Crystal & System & Method & ⁴⁷Ti isotropic hyperfine coupling constant [MHz] & ⁴⁷Ti anisotropic hyperfine coupling b (A∥ = a + 2b) [MHz] & C_Q(⁴⁷Ti) [MHz] & ∫(ρ↑ − ρ↓) dV over the atom's Voronoi cell [electrons] \\
\hline
anatase (TiO₂) & nearest-neighbor N_O–Y_Ti pair, charge +1, spin 1/2, about Cs symmetry, nucleus: Ti with 5 O at 1.84 to 2.12 Å and 1 N at 1.98 Å, 1.98 Å from the atom with the most spin & DD-PBE0 on HSE06 geometries & 3.47 & 0.21 & 33.7 & -0.022 \\